Simulation summary

1. Ru(10-10) + 1.1 I/nm² (adsorbed on the bare surface), lateral cell area of 0.92 nm²: rev-vdW-DF2//r2SCAN+rVV10 (remark: r2SCAN+rVV10 missed its lab check on level shifts; r2SCAN+rVV10's magnetism here may be an artefact) work function 4.94 eV, work-function difference, modified minus unmodified surface -0.07 eV
2. O-modified Ir(111) (0.25 ML O in fcc threefold hollows, 2×2) with 15.7 F per nm² adsorbed, lateral cell area of 1.02 nm²: RPBE//r2SCAN+rVV10 (remark: a rebuilt layer, which a real surface needn't reach; r2SCAN+rVV10 missed its lab check on level shifts) work function 7.83 eV, work-function difference, modified minus unmodified surface 2.40 eV
3. Al-terminated NiAl(100) with an adlayer of CH3O, simulation cell of 1.0 nm² in the surface plane: rev-vdW-DF2 (remark: the surface itself rearranges; at best metastable in rev-vdW-DF2; may be far too high, as forms that rebuild the surface were set aside) work function at a coverage of 13.1 per nm² 2.49 eV, average Bader charge per adsorbate at a coverage of 13.1 nm⁻² -0.90 e
4. initially bare ZrN(100), after adsorbing 28.6 F per nm², 0.84 nm² cell: rev-vdW-DF2//r2SCAN+rVV10 (remark: a rebuilt layer, which a real surface needn't reach; its electronic state is in doubt; the slab may be too thin) work function 5.82 eV, work-function difference, modified minus unmodified surface 3.10 eV
5. initially bare Rh(100), after adsorbing 0.9 N per nm², 1.15 nm² cell: rev-vdW-DF2//r2SCAN+rVV10 (remark: r2SCAN+rVV10 missed its lab check on level shifts) work function 5.42 eV, work-function difference, modified minus unmodified surface 0.04 eV
6. adlayer of atomic Cu on Al/Cu-terminated θ-CuAl2(101), simulation cell of 1.41 nm² in the surface plane: rev-vdW-DF2 (remark: the surface itself rearranges; at best metastable in rev-vdW-DF2; lies above a mixture of thinner and denser layers in rev-vdW-DF2; may be far too high, as forms that rebuild the surface were set aside) work function at a coverage of 14.9 per nm² 4.57 eV, average Bader charge per adsorbate at a coverage of 14.9 nm⁻² -0.71 e, work function at a coverage of 21.3 per nm² 4.92 eV, average Bader charge per adsorbate at a coverage of 21.3 nm⁻² -0.60 e
7. adlayer of tmeda on Al-terminated Ni2Al3(10-11), 1.21 nm² cell, tmeda: tetramethylethylenediamine: rev-vdW-DF2 work function at a coverage of 0.8 per nm² 2.46 eV, average Bader charge per adsorbate at a coverage of 0.8 nm⁻² -0.33 e, work function at a coverage of 1.7 per nm² 2.22 eV, average Bader charge per adsorbate at a coverage of 1.7 nm⁻² -0.29 e, work function at a coverage of 2.5 per nm² 1.83 eV, average Bader charge per adsorbate at a coverage of 2.5 nm⁻² -0.21 e
8. HfSi2 (hafnium disilicide) [Cmcm, #63], free-standing (001) nanofilm (thickness 0.55 nm), 3-layer slab: PBEsol on rescaled r2SCAN geometries (remark: this method missed its lab check on elements' work functions) work function 4.40 eV
9. Al3Zr (zirconium trialuminide) [I4/mmm, #139], free-standing (001) nanofilm (thickness 5.38 nm), D0_23 structure, 37-layer slab, both surfaces Al-terminated, cut plane 2.14 Å above the next mixed Al/Zr layer: r²SCAN (remark: this method missed its lab check on elements' work functions) work function 4.20 eV
10. initially bare Ag(111), after adsorbing 6.9 O per nm², 0.86 nm² cell: r2SCAN+rVV10 (remark: a rebuilt layer, which a real surface needn't reach; this method missed its lab check on level shifts) work function 4.99 eV, work-function difference, modified minus unmodified surface 0.48 eV
11. TiSi [Pnma], free-standing 1.75 nm thick (001) film, 28 atomic layers, both faces Si/Ti-terminated and cut 1.13 Å above the next Si/Ti layer: r²SCAN (remark: this method missed its lab check on elements' work functions) work function 3.90 eV
12. Mo(211) + 2.1 Br/nm² (adsorbed on the bare surface), lateral cell area of 0.97 nm²: RPBE//r2SCAN+rVV10 (remark: its electronic state is in doubt; r2SCAN+rVV10 missed its lab check on level shifts; r2SCAN+rVV10's magnetism here may be an artefact) work function 4.24 eV, work-function difference, modified minus unmodified surface 0.31 eV